PBEsol on HSE06 geometries run on bixbyite In2O3 (space group Ia-3), Te dopant on an O site (Te_O), charge +1, spin 1/2, about C1 symmetry, nucleus: In with 6 O at 2.12 to 2.25 Å, 4.24 Å from the atom with the most spin (remark: this charge is never the stable one; the isotropic part lacks core polarization) finished: isotropic hyperfine coupling constant a_iso for ¹¹⁵In = 170 MHz, ¹¹⁵In dipolar hyperfine coupling T (A∥ = A_iso + 2T) = 4.92 MHz
HSE06 run on zinc-blende InP, missing In atom next to a S dopant on a P site (V_In–S_P), charge 0, spin 1, about Cs symmetry, nucleus: In with 4 P at 2.54 to 2.56 Å, 2.55 Å from the atom with the most spin, mean of 2 alike (remark: the ground state is unsure; the isotropic part lacks core polarization) finished: isotropic hyperfine coupling constant a_iso for ¹¹⁵In = -54.5 MHz, ¹¹⁵In dipolar hyperfine coupling T (A∥ = A_iso + 2T) = -1.12 MHz